DFT results

Task: estimate the r2SCAN+rVV10 result for hafnium at the aluminum position in Al2SbAs [#115] (an ordered alloy).
Answer: Q_Bader(Hf), q = +1 1.73 e